Calculated properties

1. Mo interstitial in a-Al2SiO5, q = +3, EF = Eg/2 above the VBM, average of the lowest-energy sites of all cells: r²SCAN (remark: not checked against measurements; a learned potential made the glass) formation energy in the Mo-rich limit (bulk Mo reference) 3.54 eV, E_sol (ref. free Mo atom) -2.07 eV
2. Ge(111) with a monolayer of H (one on each outermost Ge atom), etch step (*Ge)GeCl3 + HF(g) → *GeH + GeCl3F(g) (HF breaking the last Ge-Ge back bond), cell area 1.25 nm²: HSE06-D3(BJ)//r²SCAN+rVV10 with a ωB97M-V cluster correction (remark: r2SCAN+rVV10 missed its lab check on barriers) activation barrier relative to the adsorbed reactants 2.55 eV, saddle-point energy relative to the separated-reactant asymptote 2.33 eV, reverse barrier from the adsorbed products 2.04 eV
3. near-interfacial V_Si center in a SiO2-on-Si(111) stack, 4.9 Å into Si from interface 1, 4-fold Si-coordinated site: HSE (remark: one site in one model; one charge is only metastable; a nearby site is lower; a lower state of another sort isn't counted; this method missed its lab check) +2/+1 CTL with respect to the VBM of Si -0.26 eV, (+2/+1) charge transition level below the CBM of Si 1.38 eV, +2/+1 CTL referenced to the VBM of amorphous SiO2 3.24 eV, energy from the +2/+1 transition level up to the amorphous SiO2 CBM 4.23 eV, +1/0 CTL with respect to the VBM of Si -0.03 eV, (+1/0) charge transition level below the CBM of Si 1.15 eV
4. Ir in place of one Al atom in the top plane of the Al/Ru-terminated RuAl(110) surface: r²SCAN+rVV10 on rescaled rev-vdW-DF2 geometries (remark: the same calculation in rev-vdW-DF2 missed its lab check on pure metals; the slab may have a lower magnetic state) formation energy of substitutional Ir on the Al site (referenced to the elemental solids) 2.01 eV, segregation energy relative to the equivalent site 4.2 Å below the surface (negative if this site is favored) -0.24 eV
5. reaction Cu(hfac)2(g) + 8 HCHO(g) → Cu(s) + 3 C2H2(g) + 12 CO(g) + 12 HF(g), hfac: hexafluoroacetylacetonate: ωB97M-V with measured sublimation enthalpies (remark: this method missed its lab check) 298 K reaction enthalpy 2.36 eV
6. reaction Ru(cymene)(tmm)* → Ru(CH2C(CH)CH2)(cymene)* + H* on Ru(0001) precovered with 1.9 tmm per nm², 1.59 nm² cell, cymene: p-cymene, tmm: trimethylenemethane: r²SCAN+rVV10//rev-vdW-DF2 (remark: the same calculation in rev-vdW-DF2 missed its lab check on clean surfaces' barriers; the barrier may be too low, as DFT didn't follow the whole path) activation energy (Ea) relative to the adsorbed reactant state 0.22 eV
7. NaCl-type MgO with 4 Sc on Mg sites and 2 vacant Mg sites in 16 formula units, lowest-energy ordering found, stress-free, C2/m symmetry, pseudocubic a ≤ b ≤ c, single-domain clamped crystal at 0 K: r²SCAN+rVV10 with PBEsol's Born charges and ε∞ (remark: not checked against measurements; r2SCAN+rVV10 misses the rise in permittivity seen in real (Be,Mg)O films) b-axis relative permittivity between −1 and +1 MV/cm 13.0, field-induced polarization along b at 1 MV/cm 1.06 μC cm⁻², Wst (1 MV/cm, E ∥ b) 0.53 J/cm³
8. amorphous InGaZnO_x (In/Ga/Zn molar ratio 2/1/3), O atom (bonded to 2 In and 1 Zn; 3.98 Å from the defect) at an O vacancy holding one H (charge +1; as H on metal; the missing O was bonded to 2 In and 2 Zn; nearest metals Zn at 2.0 Å, In at 2.1 Å, In at 2.4 Å, Zn at 2.5 Å and Zn at 3.5 Å): HSE06 on r²SCAN geometries (remark: such values missed their lab check; a learned potential made the glass) oxygen-17 quadrupolar coupling C_Q 4.41 MHz
9. amorphous In-Ga oxide (In:Ga = 3:1), O atom (bonded to 3 In; 2.93 Å from the defect) at an O vacancy holding two H (charge +2; as one H on metal and a hydroxyl; the missing O was bonded to 3 In and 1 Ga; nearest metals In at 2.1 Å, Ga at 2.2 Å, In at 2.2 Å, In at 2.5 Å and In at 3.4 Å): r²SCAN (remark: not checked against measurements; a learned potential made the glass; without the cell's charged background, about 0.2 eV higher per unit of positive charge; with the core hole its sign may differ) initial-state O 1s core-level binding energy shift relative to the O average in the defect-free film 0.24 eV, change in the atom's initial-state O 1s binding energy on introducing the defect 0.11 eV
10. ZnSe (zinc selenide), germanium-on-zinc substitution, N_defect = 1e20 cm^-3, charge state +2, free-carrier scattering omitted: PBEsol (partly with r²SCAN force constants) + T-matrix and Boltzmann transport (remark: the same calculation in r2SCAN missed its lab check on dopants that give free carriers; the change in the bonds probably reaches beyond the atoms calculated) lattice thermal conductivity κL at room temperature in the mass-only approximation for defect scattering 18.1 W m-1 K-1
11. perovskite PbTiO3, (111) film at +2% biaxial strain, space group Cm, pseudocubic axes a ≤ b ≤ c: r²SCAN+rVV10 (remark: not checked against measurements) mean Ti polar displacement along the a axis 0.075 Å, mean Ti polar displacement ⟨ub⟩ 0.075 Å, average Ti polar off-centering along c 0.278 Å
12. near-interface V_O–Cl complex for HfO2/SiO2 on Si(001), 0.1 Å into amorphous SiO2 from interface 1, the upper Si(001) face against SiO2: HSE (remark: one site in one model; the passivant doesn't stay bonded at the defect; its depth differs with its charge; not checked against measurements) E(products) − E(reactants) for passivation by atom exchange with molecular Cl2, with εF at silicon midgap -2.56 eV, reaction energy for passivation by HCl with release of 1/2 H2 (EF at Si mid-gap, negative = exothermic) -1.58 eV
13. *CH3CH(CH3)OH → *CH3C(CH3)OH + *H on Rh(111) predosed with fluorine to 9.9 atoms nm⁻², supercell area of 1.01 nm²: rev-vdW-DF2 (remark: this method missed its lab check on clean surfaces' barriers; the barrier may be too high, as the path starts above the reactants' lowest state; any barrier to entering the layer is left out; only an estimate, as no saddle converged) ETS − E(gas-phase reactant) -0.48 eV
14. 4H-SiC (P63mc), Al on Si's site next to Cl on C's site, 4H polytype, charge +1, spin 1/2, on the hexagonal site of C and the hexagonal site of Si, about Cs symmetry, nucleus: C with 4 Si at 1.83 to 1.91 Å, 1.83 Å from the atom with the most spin: PBEsol on HSE06 geometries ¹³C isotropic hyperfine parameter a_iso 25.0 MHz, ¹³C anisotropic hyperfine parameter b (A∥ = a + 2b) 1.24 MHz, spin-up minus spin-down electron count in the atom's Voronoi cell 0.026 electrons
15. one excess Ge atom in hydrogenated a-Si with 10% H, charge +2 e, most stable site in each amorphous cell, cell-averaged: r²SCAN (remark: a learned potential made the glass; charge or spin leaves the guest in some cells) total magnetic moment 0.0 μB
16. freestanding ZrO2 membrane with (101) faces and 6 cation layers, derived from the tetragonal P42/nmc polymorph, indexed to lattice parameters 3.6, 3.6 and 5.2 Å, clean slab, each 45 Å² surface cell containing 1 O vacancy and 1 Mg on outermost-layer Zr sites: one-shot HSE06 on r²SCAN+rVV10 orbitals and geometries (remark: not checked against measurements; the k-mesh can miss a band edge) ionisation energy at the face closer to the dopants 7.26 eV, ionisation energy of the far face 7.48 eV, electron affinity of the surface near the dopants 2.18 eV, electron affinity (EA) at the face farther from the dopants 2.40 eV, computed bandgap (counting any surface states) 5.08 eV